DFT results

MoCl5 on Mo(110) with 10.7 preadsorbed CO per nm², slab area 1.12 × 10⁻¹⁴ cm² per cell by rev-vdW-DF2 (remark: an adsorbed state may be short-lived; only a state on top of the layer, and a chemisorbed one may have been missed; it may split as it lands) -> maximum Mo–Cl bond distance in the adsorbate 2.31 Å